Calculated properties

* RbLi2SbBr6 in R-3: r²SCAN lowest zone-centre optic mode frequency (negative when imaginary) 40.00 1/cm
* SrAg2S2 (strontium silver sulfide) in P-3m1, no. 164: HSE06 theoretical E_g (direct) 1.831 eV, hole conductivity effective mass (directional harmonic mean) 0.435 m_e, G_H 27.18 GPa, aggregate Young's modulus Y (VRH) 70.41 GPa, C11 97.13 GPa, C12 38.58 GPa
* SnMgSe2 (tin magnesium selenide) in P63mc, no. 186, uniaxially strained by +1.6% along [1-100]: BEEF-vdW (remark: doubtful: the differences between the cells may be largely numerical noise or rounding) lowest zone-centre optic mode frequency (negative when imaginary) 15.43 1/cm
* intermetallic LaCuGa2Al in Imm2, no. 44: HISS+SOC DOS near E_F (about ±0.2 eV) 0.216 states/eV per atom
* intermetallic Au3Cu5 in Cmmm, no. 65, under biaxial strain of +2.4% in the (001) plane: LDA atomic volume 13.3 A^3/atom
* hydrophilite (calcium dichloride): GGA-PBEsol formation energy -2.44 eV/atom [experimental value: formation enthalpy = -795.8 kJ/mol]
* intermetallic TiTaMo2 in F-43m, no. 216: HSE06 formation energy -0.02 eV/atom
* intermetallic W5Ag in Cmmm, no. 65, under biaxial strain of -2% in the (001) plane: BEEF-vdW DOS near E_F (about ±0.2 eV) 0.781 states/eV per atom, ΔE vs. the undeformed cell 19.66 meV/atom, mean in-plane normal stress in the tension-positive convention -9.958 GPa
* RbKLi2Se2 in P4mm: LDA (remark: without LO-TO splitting) highest Γ-point phonon frequency 375 1/cm
* Ca3Sc4O9 in R-3: GW (G0W0 from HSE06) theoretical energy gap 5.78 eV
* BaMg2Ge2 (barium magnesium germanide) in Fmmm, no. 69: GGA-PBEsol a-axis lattice constant 6.533 Å, unit-cell parameter b 6.541 Å, cell length c 11.33 Å, ρ 4.545 g cm⁻³, average nearest-neighbor distance 2.850 Å, mean Mg–neighbor distance (4 nearest neighbors) 2.774 Å
* ordered Ta0.5Nb0.5 in Fd-3m, no. 227: rev-vdW-DF2 (remark: without LO-TO splitting) highest Γ-point phonon frequency 203 1/cm